At the PBE0-D3(BJ)/SMD//B3LYP-D4 with no outer waters level, the aqueous conversion of [Cd(C6H4O2)(OH)(H2O)]⁻ (roughly tetrahedral, singlet, ligand bound by 2 phenolic O) to [Cd(C6H4O2)(OH)]⁻ (trigonal planar, singlet, ligand bound by 2 phenolic O) (balanced by liquid water; ligand, in any protonation state: catecholate) (remark: not checked against measurements) shows a change in standard Gibbs free energy at 25 °C of -3.2 kJ/mol.

At the LC-ωPBE-D3(BJ)/SMD//B3LYP-D4 with no outer waters level, the aqueous conversion of [Cr(C2HO4)(H2O)4]²⁺ (octahedral, quartet, ligand bound by 2 carboxyl O, protonated at carboxyl O) to [Cr(C2HO4)(H2O)5]²⁺ (octahedral, quartet, ligand bound by 1 carboxyl O, protonated at carboxyl O) (balanced by liquid water; ligand, in any protonation state: oxalate) (remark: not checked against measurements) shows a change in standard Gibbs free energy at 25 °C of 0.1 kJ/mol.

According to ωB97M-V/SMD//B3LYP-D4 with no outer waters, the aqueous conversion of [Zn(CH2N5)(OH)(H2O)3] (distorted trigonal bipyramidal, singlet, ligand bound by 1 ring N) to [Zn(CH2N5)(OH)(H2O)2] (tetrahedral, singlet, ligand bound by 1 ring N) (balanced by liquid water; ligand, in any protonation state: 5-aminotetrazolate) (remark: not checked against measurements) has a change in standard Gibbs free energy at 25 °C of -3.4 kJ/mol.

At the r²SCAN-D4/SMD//B3LYP-D4 with no outer waters level, the aqueous conversion of [Mn(SO4)(OH)(H2O)4]⁻ (distorted octahedral, sextet, ligand bound by 1 sulfuryl O) to [Mn(SO4)(OH)(H2O)2]⁻ (tetrahedral, sextet, ligand bound by 1 sulfuryl O) (balanced by liquid water; ligand, in any protonation state: sulfate) (remark: not checked against measurements) shows a change in standard Gibbs free energy at 25 °C of 2.0 kJ/mol.

At the ωB97M-V/SMD//B3LYP-D4 with 12 explicit outer waters and a learned potential's vibrations level, the aqueous conversion of [Co(C2H4O7P2)(H2O)3]⁻ (octahedral, quintet, ligand bound by 1 alcohol O and 2 phosphoryl O, protonated at phosphoryl O) to [Co(C2H5O7P2)(OH)(H2O)3]⁻ (octahedral, singlet, ligand bound by 2 phosphoryl O, protonated at alcohol O and phosphoryl O) (balanced by liquid water; ligand, in any protonation state: 1-hydroxyethane-1,1-diphosphonate) (remark: not checked against measurements; unsure by about 10 kJ/mol; a ligand is largely a radical, so the oxidation state is only formal) shows a change in standard Gibbs free energy at 25 °C of 11.0 kJ/mol.

According to ωB97M-V/SMD//B3LYP-D4 with no outer waters, the aqueous conversion of [TaO(C3H2O4)(OH)3]²⁻ (distorted octahedral, singlet, ligand bound by 2 carboxyl O) to [Ta(C3H2O4)(OH)5]²⁻ (octahedral, singlet, ligand bound by 1 carboxyl O) (balanced by liquid water; ligand, in any protonation state: malonate) (remark: not checked against measurements) has a change in standard Gibbs free energy at 25 °C of 29.0 kJ/mol.

According to PBE0-D3(BJ)/SMD//B3LYP-D4 with no outer waters, the aqueous conversion of [VO(C2O4)(H2O)3] (distorted octahedral, doublet, ligand bound by 2 carboxyl O) to [VO(C2O4)(H2O)2] (square pyramidal, doublet, ligand bound by 2 carboxyl O) (balanced by liquid water; ligand, in any protonation state: oxalate) (remark: not checked against measurements) has a change in standard Gibbs free energy at 25 °C of -3.2 kJ/mol.

At the r²SCAN-D4/SMD//B3LYP-D4 with no outer waters level, the aqueous conversion of [Cu(C9H6NO)(H2O)] (distorted T-shaped, singlet, ligand bound by 1 phenolic O and 1 ring N) to [Cu(C9H7NO)(OH)] (T-shaped, singlet, ligand bound by 1 phenolic OH and 1 ring N, protonated at coordinated phenolic O) (balanced by liquid water; ligand, in any protonation state: 8-hydroxyquinolinate) (remark: not checked against measurements) shows a change in standard Gibbs free energy at 25 °C of 10.0 kJ/mol.

At the PBE0-D3(BJ)/SMD//B3LYP-D4 with no outer waters level, the aqueous conversion of [MoO3(C6H5O)(OH)]²⁻ (distorted trigonal bipyramidal, singlet, ligand bound by 1 phenolic O) to [MoO3(C6H5O)(OH)]²⁻ (trigonal bipyramidal, singlet, ligand bound by 1 phenolic O) (ligand, in any protonation state: phenolate) (remark: not checked against measurements) shows a change in standard Gibbs free energy at 25 °C of 15.4 kJ/mol.

At the r²SCAN-D4/SMD//B3LYP-D4 with no outer waters level, the aqueous conversion of [Hf(C6H4O2)(H2O)6]²⁺ (dodecahedral, singlet, ligand bound by 2 phenolic O) to [Hf(C6H4O2)(H2O)5]²⁺ (capped trigonal prismatic, singlet, ligand bound by 2 phenolic O) (balanced by liquid water; ligand, in any protonation state: catecholate) (remark: not checked against measurements) shows a change in standard Gibbs free energy at 25 °C of 3.3 kJ/mol.

According to r²SCAN-D4/SMD//B3LYP-D4 with no outer waters, the aqueous conversion of [Ce(C9H6NO)(H2O)6]²⁺ (square antiprismatic, doublet, ligand bound by 1 phenolic O and 1 ring N) to [Ce(C9H6NO)(H2O)8]²⁺ (tricapped trigonal prismatic, doublet, ligand bound by 1 phenolic O) (balanced by liquid water; ligand, in any protonation state: 8-hydroxyquinolinate) (remark: not checked against measurements; Ce's f orbital was held fixed, which can move it by several kJ/mol) has a change in standard Gibbs free energy at 25 °C of 14.0 kJ/mol.

At the r²SCAN-D4/SMD//B3LYP-D4 with no outer waters level, the aqueous conversion of [Sn(HSO4)(SO4)(OH)(H2O)3] (octahedral, singlet, ligand bound by 2 sulfuryl O, protonated at sulfuryl O) to [Sn(SO4)2(H2O)4] (octahedral, singlet, ligand bound by 2 sulfuryl O) (balanced by liquid water; ligand, in any protonation state: sulfate) (remark: not checked against measurements) shows a change in standard Gibbs free energy at 25 °C of 4.3 kJ/mol.